Crystal  Space group  Method  Remark  Result
film of ZrTe (10-11) on cubic BN (110)  -  r²SCAN+rVV10 with HSE06 band edges  this method failed a lab check: a barrier's change between two metals on one substrate  electron barrier 2.67 eV; hole barrier 3.12 eV
hexagonal Ta$_{2}$Nb$_{2}$P$_{3}$S  P-6m2  DFT-r2SCAN  -  magnetic moment 0.00 μB per atom